First-principles data

Bi4Cd2O7I2 in P21 by r²SCAN+D4 -> lowest optical vibration at Γ 14 cm⁻¹, highest vibration at Γ, with the longitudinal shift 560 cm⁻¹, least principal static permittivity 13.61
InSiHS in Pmn2$_{1}$ by DD-RSH-CAM with spin-orbit coupling -> computed excess of the least direct gap over the band gap by DD-RSH-CAM 0.00 eV